First-principles data

a-InGaZnO4 at a low density of 4.75 g/cm³, O atom (bonded to 2 In and 1 Zn; 2.55 Å from the defect) at interstitial H (charge -1; as H on metal; nearest metals Ga at 1.6 Å, In at 2.6 Å, Zn at 2.7 Å, In at 3.4 Å and Ga at 3.6 Å) by HSE06 on r2SCAN geometries (remark: such values missed their lab check; a learned potential made the glass; usually not the lowest form at this charge) -> ¹⁷O C_Q 6.00 MHz
amorphous multicomponent oxide with In, Ga and Zn cations in a mole ratio of 2:1:1, O atom (bonded to 2 In, 1 Ga and 1 Zn; 3.40 Å from the defect) at interstitial H (charge +1; as a hydroxyl; nearest metals In at 2.6 Å, In at 2.7 Å, In at 2.7 Å, Zn at 2.8 Å and Ga at 3.2 Å) by DFT (r2SCAN) (remark: such values missed their lab check; a learned potential made the glass) -> ¹⁷O C_Q 2.16 MHz, asymmetry ηQ of the quadrupole coupling tensor 0.81